HISS + one-dimensional multiphonon theory with HSE06 coupling gives Te substituting for O (Te$_{O}$) in baddeleyite-type HfO$_{2}$ (on the O site with 4 Hf neighbours at a mean 2.20 Å, net spin 0 μB at charge +4 and 1 μB at charge +3) (remark: it has rearranged away from the named sites; one charge is never the lowest (negative U); an unsure charge correction; from an extrapolated curve; other routes probably dominate; such values missed their lab check badly, and real capture can be far faster) a direct multiphonon capture cross-section at 300 K (electron capture at charge +4) of 6e-19 cm².
HISS + one-dimensional multiphonon theory with HSE06 coupling gives a Se-vacancy complex (Se$_{Si}$–v$_{Si}$) in c-Si (net spin 1 μB at charge +1 and 2 μB at charge 0) (remark: the spin is unsure; the carrier changes its orbital on the way; from an extrapolated curve; such values missed their lab check badly, and real capture can be far faster) a direct multiphonon capture cross-section at 300 K (hole capture at charge 0) of 4.8e-18 cm².
HISS + one-dimensional multiphonon theory with HSE06 coupling predicts that Cd substituting for Si (Cd$_{Si}$) in beta-Si$_{3}$N$_{4}$ (net spin 1 μB at charge +1 and 2 μB at charge 0) (remark: the spin is unsure; a lower electronic state was found; one vibration describes it poorly; the carrier changes its orbital on the way; from an extrapolated curve; such values missed their lab check badly, and real capture can be far faster) has a direct multiphonon capture cross-section at 300 K (hole capture at charge 0) of 3.3e-24 cm².
HSE06 + one-dimensional multiphonon theory predicts that Mn on Ga's site next to a vacancy of Ga in wurtzite GaN in P63mc (net spin 3 μB at charge -2 and 4 μB at charge -3) (remark: from an extrapolated curve; other routes probably dominate; such values missed their lab check badly, and real capture can be far faster) has a direct multiphonon capture cross-section at 300 K (hole capture at charge -3) of 1e-23 cm², a direct multiphonon capture cross-section at 150 K (hole capture at charge -3) of 2.4e-24 cm², a direct multiphonon capture cross-section at 450 K (hole capture at charge -3) of 9.8e-23 cm², a direct multiphonon capture coefficient at 300 K (hole capture at charge -3) of 1e-16 cm³/s and an activation energy of the capture cross-section near 300 K (hole capture at charge -3) of 0.11 eV.